Within transition-state theory on HSE06-D3(BJ)//r2SCAN+rVV10 with a CCSD(T) cluster correction, the reaction SiCl2(g) + H* → SiHCl2* (insertion in a surface bond) at a surface C atom on H-covered 4H-SiC(000-1) (0.98 nm² cell) (remark: not checked against measurements) is found to have a log10 of the rate of crossing the barrier in s⁻¹ (from the gas at 1 Torr, per free site, 1100 °C) of -3.4, a log10 of the rate of crossing the barrier in s⁻¹ (from the gas at 1 Torr, per free site, 1350 °C) of -2.4, a log10 of the rate of crossing the barrier in s⁻¹ (from the gas at 1 Torr, per free site, 1600 °C) of -1.7, a log10 of the rate constant of crossing the barrier in s⁻¹ (from the adsorbed state, 1100 °C) of 5.3 and a log10 of the rate constant of crossing the barrier in s⁻¹ (from the adsorbed state, 1350 °C) of 6.4.
the gas-phase reaction Al(CH3)2F → Al(CH2)F + CH4 was studied in r2SCAN+rVV10//PBE0-D3(BJ) (remark: the same calculation in ωB97M-V missed its lab check on main-group barriers), where its activation enthalpy at 298 K (one step) equals 318.4 kJ/mol.
Within r2SCAN, an O atom (bonded to 3 In and 1 Ga; 3.94 Å from the defect) at interstitial H (charge -1; as H on metal; nearest metals In at 1.8 Å, Ga at 2.1 Å, In at 2.3 Å, Ga at 3.3 Å and In at 3.4 Å) in amorphous InGaO_x (In/Ga = 1/1) (remark: not checked against measurements; a learned potential made the glass; usually not the lowest form at this charge; without the cell's charged background, about 0.2 eV higher per unit of positive charge; with the core hole its sign may differ) is found to have an initial-state O 1s binding-energy shift (relative to its element's mean in the defect-free film) of 0.17 eV and an initial-state O 1s binding-energy shift (relative to the same atom without the defect) of -0.15 eV.
Within HSE06, Au adsorbed on free-standing monolayer 1T-SnSe$_2$ (remark: depends on the cell's size; such values missed their lab check) is found to have a transition level above valence band (0/-1) of 1.56 eV, a transition level below conduction band (0/-1) of -0.04 eV and a transition level relative to the vacuum level (0/-1) of -5.01 eV.
An O atom (bonded to 2 In and 2 Ga; 2.32 Å from the defect) at an O vacancy (charge 0; the missing O was bonded to 2 In and 1 Ga; nearest metals Ga at 1.6 Å, In at 1.9 Å, In at 2.4 Å, Ga at 3.0 Å and Ga at 3.4 Å) in amorphous InGaO_x (In/Ga = 1/2) was studied in r2SCAN (remark: not checked against measurements; a learned potential made the glass; with the core hole its sign may differ), where its initial-state O 1s binding-energy shift (relative to its element's mean in the defect-free film) equals 0.04 eV and its initial-state O 1s binding-energy shift (relative to the same atom without the defect) equals 0.18 eV.
Within scalar-relativistic ωB97M-V, an isolated pair of neutral P and Tl atoms (lowest electronic state found, classical scattering by the repulsive part of the potential, by centre-of-mass energy) (remark: not checked against measurements) is found to have a momentum-transfer cross section (at 100 eV) of 4.21 Å², a momentum-transfer cross section (at 300 eV) of 2.63 Å², a momentum-transfer cross section (at 1000 eV) of 1.42 Å² and a momentum-transfer cross section (at 3000 eV) of 0.717 Å².
The band of the symmetric N-H stretch of weakly hydrogen-bonded NH2 bonded to Si (3 modes per cell) at the reacting site before the step N-H* + Si(nPr)Cl3 → N-Si(nPr)Cl2* + HCl on β-Si$_3$N$_4$(0001) surface terminated with 6.0 NH$_2$ and 6.0 NH per nm² (computational cell 1.5 nm² in area) was studied in PBEsol (remark: such values missed their lab check in r2SCAN+rVV10), where its harmonic wavenumber (intensity-weighted mean) equals 3366 cm-1.
H at an interstitial site in zinc-blende BAs (charge state q = 0, spin S = 1/2, defect density 1×10²⁰ cm⁻³) was studied in PBEsol (partly with r2SCAN force constants) + T-matrix and Boltzmann transport (remark: the same calculation in r2SCAN missed its lab check; leaves out scattering by the defect's spin or reorientation; from a small supercell, whose images affect the defect strongly; rough, as an atom is too loosely held to be harmonic), where its reduction of the lattice thermal conductivity at 300 K equals 85 % and its added thermal resistivity at 300 K equals 4.4 m K/kW.
CuAl$_2$ [I4/mcm, #140] (0.2 at% Al above stoichiometry) was studied in PBEsol + dilute-defect thermodynamics (remark: the same calculation in r2SCAN missed its lab check on diffusion in compounds; a lower path may exist), where its effective activation energy at 300 °C of diffusion by the Cu antisite-vacancy pair, formation plus migration (along c) equals 3.48 eV.
OH⁻-induced splitting of Ge(OH)$_2$F-SiH$_3$ (SiGe model cluster) at its Ge–Si bond under aqueous conditions (plus 3 explicit H2O, etchant conc. 1 M, proceeding associatively) was studied in PBE0-D3(BJ)/SMD//B3LYP-D4 (remark: this method missed its lab check), where its Gibbs energy of the reactant complex relative to the separated reactants (25 °C) equals -2.6 kJ/mol, its Gibbs energy of the first transition state relative to the separated reactants (Ge-O forms and H transfer, 25 °C) equals 17.2 kJ/mol, its Gibbs energy of the intermediate relative to the separated reactants (adduct, 25 °C) equals -19.8 kJ/mol, its Gibbs energy of the second transition state relative to the separated reactants (Ge-Si breaks and H transfer, 25 °C) equals 88.8 kJ/mol and its Gibbs energy of the product complex relative to the separated reactants (25 °C) equals -38.1 kJ/mol.
the reaction Ta((CH3)3CN)(N(CH3)2)3* → Ta((CH3)3CN)(N(CH3)2)2* + N(CH3)2* on N-terminated ε-TaN(10-11) was studied in rev-vdW-DF2, where its Ta-N distance in the transition state (breaking bond) equals 2.89 Å, its magnitude of the transition state's imaginary frequency (rigid slab) equals 49 cm-1, its net Bader charge on the adsorbate in the transition state equals -0.10 e and its zero-point correction to the forward barrier equals -0.06 eV.
A C atom (in C5H5; bonded to H and 2 C, and to 2 Ru of the surface) of the adsorbed product of the step RuCp2 → Ru(C5H5)* + C5H5* on bare (0001)-oriented ruthenium surface (surface coverage 0.99 nm⁻²) was studied in PBEsol ΔSCF on r2SCAN+rVV10 geometries (remark: not checked against measurements; the product may have lower forms), where its core-level C 1s binding-energy shift (relative to C bonded to H, 2 C and Ru in gaseous RuCp2, after adding the adsorbate-free surface's work function) equals -0.46 eV.
A Si dangling bond (backed by three Si, a model of the Pb1 centre) near the interface of Si$_4$O$_5$N$_2$/Si(001) (1.0 Å into the Si from interface 2, total charge +1, reaction: Si-H + H in a bond of the channel → bare Si + H2) was studied in HISS + transition-state theory with a kT/h prefactor (remark: one path at one site in one model; the H2 is bound to the site; the reactants have a lower arrangement; the same calculation in HSE06 missed its lab check), where its log10 of the zero-point-corrected forward rate per second (at 125 °C) equals 4.5 and its log10 of the zero-point-corrected forward rate per second (at 400 °C) equals 8.2.
Within r2SCAN-D4//ωB97X-D3(BJ), the fragmentation of gaseous RuO(OH)$_2$ into RuO(OH) and OH⁻ upon electron capture (remark: not checked against measurements; a ground state's spin is unsure) is found to have a thermochemical threshold energy at 0 K of 2.19 eV.
B at the Rh/TiN coincidence phase boundary with (111) planes facing each other and N-terminated TiN (one solute per 1.00 nm² of interface, lattice-matched at 16:13 surface cells with a 13.9° twist, mismatch strain of -0.4% and -0.4% taken up by TiN) was studied in RPBE (remark: not checked against measurements; an idealized interface, with no sites tried inside the TiN), where its segregation energy from an interstitial site in bulk Rh (negative if bound) (most stable site) equals -0.17 eV.
a capacitor at V = 0 (film: wurtzite ZnO (0001), both electrodes: NbN (111) with N termination) (d = 8 cation planes, B1-phase NbN strained to be commensurate with the film, one domain, abrupt junctions, P pointing toward higher plane numbers) was studied in r2SCAN+rVV10 (remark: not checked against measurements; an electrode reconstructed), where its density of states at the Fermi level in cation plane 1 equals 0.0066 per eV per cation, its density of states at the Fermi level in cation plane 2 equals 0.0012 per eV per cation, its density of states at the Fermi level in cation plane 3 equals 0.00054 per eV per cation, its density of states at the Fermi level in cation plane 4 equals 0.00040 per eV per cation, its density of states at the Fermi level in cation plane 5 equals 0.00042 per eV per cation and its density of states at the Fermi level in cation plane 6 equals 0.00077 per eV per cation.
C on Al's site next to a vacancy of O in α-Al2O3 [R-3c] (charge +3, C1 symmetry, local vibrational mode: the highest of 3) was studied in HSE06 at r2SCAN's lattice (remark: its lab check passed, but had no case like this), where its harmonic wavenumber equals 1518 cm-1.
Within HSE06, Y on Ga's site in ZnInGaO4 [R3m] (ordered model, neutral) is found to have an on-site force constant of Y (softest direction) of 19.5 eV/Å², an on-site force constant of Y (intermediate direction) of 22.4 eV/Å² and an on-site force constant of Y (stiffest direction) of 22.4 eV/Å².
Within B2GP-PLYP-D3(BJ)//ωB97X-D3(BJ), the gas-phase dissociative ionization e⁻ + TeH(NMe2) → TeH⁺ + NMe2 + 2 e⁻ (remark: not checked against measurements) is found to have a thermochemical threshold energy at 0 K of 10.65 eV.
the N_O defect in a-In-Ga-O (In/Ga = 2/1) (in place of an O atom that was bonded to four In atoms at 2.12, 2.15, 2.24 and 2.26 Å) was studied in HSE06 (remark: a learned potential made the glass; not checked against measurements, and a related check on crystals missed; one site in one model), where its reaction energy of filling the O vacancy (negative if favourable) (from ½N2, charge 0 when empty and -1 when filled, Fermi level at the conduction band minimum) equals 0.24 eV and its reaction energy of filling the O vacancy (negative if favourable) (from ½N2, charge +2 when empty and -1 when filled, Fermi level at the conduction band minimum) equals 0.41 eV.
Within r2SCAN+rVV10, a vacuum-separated Hf$_{0.5}$Zr$_{0.5}$O$_2$ (011) slab containing 8 cation layers and constructed from the monoclinic structure (space group P21/c) (Hf/Zr alternating plane by plane, ε$_{xx}$ = ε$_{yy}$ = +3%, unpassivated) (remark: not checked against measurements) is found to have a mean cation Bader charge in cation layer 1 (counted from the face with the higher vacuum level) of 2.59 e, a mean cation Bader charge in cation layer 2 (counted from the face with the higher vacuum level) of 2.66 e, a mean cation Bader charge in cation layer 3 (counted from the face with the higher vacuum level) of 2.67 e, a mean cation Bader charge in cation layer 4 (counted from the face with the higher vacuum level) of 2.67 e, a mean cation Bader charge in cation layer 5 (counted from the face with the higher vacuum level) of 2.67 e and a mean cation Bader charge in cation layer 6 (counted from the face with the higher vacuum level) of 2.67 e.
A B atom (bonded to 3 F, and to 3 Mo of the surface) of intact adsorbed BF3 on bare (110)-oriented molybdenum surface (surface coverage 0.89 nm⁻²) was studied in r2SCAN+rVV10, where its shortest bond length B-F equals 1.39 Å, its longest bond length B-F equals 1.41 Å, its shortest bond length B-Mo (to the surface) equals 2.47 Å, its longest bond length B-Mo (to the surface) equals 2.57 Å and its height above the adsorbate-free surface's top heavy atom equals 2.0 Å.
The reaction GeH3* + H* → GeH2* + H2(g) (elimination from an adsorbed fragment; the group's H leaves with the other site's H) at two bonded surface atoms (Si-GeH3 and Si-H) on Si(110) with H termination away from the reaction site (slab model with a 1.25 nm² lateral cell) was studied in HSE06-D3(BJ)//r2SCAN+rVV10 (remark: not checked against measurements), where its reaction energy (to the separated products, at the best site found) equals 1.63 eV.
Within PBEsol on r2SCAN+rVV10 geometries, a coherent, periodic (001) multilayer of perovskite-phase SrTiO$_3$ and CaTiO$_3$ (1 and 1 cation planes in turn, stress-free, space group Pmc21, pseudocubic axes a ≤ b) (remark: not checked against measurements) is found to have a mean Born effective charge of Sr along a of 2.53 e, a mean Born effective charge of Sr along b of 2.53 e, a mean Born effective charge of Sr along c of 2.51 e, a mean Born effective charge of Ca along a of 2.51 e, a mean Born effective charge of Ca along b of 2.51 e and a mean Born effective charge of Ca along c of 2.43 e.
Within r2SCAN, a free-standing [001] nanowire (d = 0.45 nm) of TiAl [P4/mmm, #123] (indices of the four-atom cell, 4 atoms per repeat, as Al2Ti2) (remark: not checked against measurements; magnetic here, unlike the bulk, perhaps spuriously) is found to have an excess energy over the bulk crystal (0 K) of 1.831 eV/atom and an excess energy per nominal surface area (0 K) of 2.05 J/m².
the gas-phase dissociation Mo(O)H⁻ → MoH + O⁻ was studied in ωB97M-V//ωB97X-D3(BJ) (remark: not checked against measurements; a ground state's spin is unsure), where its dissociation energy at 0 K equals 5.52 eV.
Within r2SCAN+rVV10, CO$_2$ adsorbed on hydroxylated wurtzite ZnO(10$\bar{1}$0), with 3.0 terminal OH, 3.0 bridging OH and 3.0 H$_2$O per nm² (coverage 0.75 per nm², reacted: CHO3 (with OH from the surface, on Zn)) (remark: not checked against measurements; other products may be lower) is found to have a reactive adsorption energy from the gas (negative if exothermic) of -0.62 eV.
perovskite SrTiO$_3$ with 6 Sr replaced by Y and 6 Ti by Al in a supercell of 8 formula units (one quasi-random cell, stress-free, space group Pm) was studied in HSE06 on r2SCAN+rVV10 geometries (remark: not checked against measurements), where its calculated band gap equals 4.5 eV.
Within ωB97M(2)//PBE0-D3(BJ), the gas-phase reaction MgCl(OiPr) → MgCl + OiPr (remark: not checked against measurements) is found to have a bond dissociation enthalpy at 298 K of 387.7 kJ/mol.
one Y atom on a freestanding ML h-BN membrane with a tetra-vacancy (N site and its three nearest-neighbour sites empty) was studied in r2SCAN+rVV10 (remark: this method missed its lab check), where its binding energy (at its deepest site, against the free atom, positive if bound) equals 13.32 eV, its energy relative to the free atom (at the transition state for passing through) equals -13.32 eV, its energy relative to bulk Y (at its deepest site) equals -8.99 eV, its energy relative to bulk Y (at the transition state for passing through) equals -8.98 eV, its energy relative to an adatom on the pristine sheet (at its deepest site) equals -12.71 eV and its energy relative to an adatom on the pristine sheet (at the transition state for passing through) equals -12.70 eV.
Hf2Si [I4/mcm] (r2SCAN structure) was studied in r2SCAN + spin-orbit coupling, where its product ρλ of resistivity and mean free path (constant mean free path, along a) equals 31.8 ×10⁻¹⁶ Ω m², its product ρλ of resistivity and mean free path (constant mean free path, along c) equals 12.3 ×10⁻¹⁶ Ω m² and its product ρλ of resistivity and mean free path (constant mean free path, from the conductivity's mean over directions) equals 20.8 ×10⁻¹⁶ Ω m².
one Sn atom on free-standing monolayer h-BN with a single B vacancy was studied in RPBE on r2SCAN+rVV10 geometries (remark: not checked against measurements; the path didn't fully converge; leaving the opening costs more), where its barrier to pass through the sheet from where it lands equals 3.70 eV.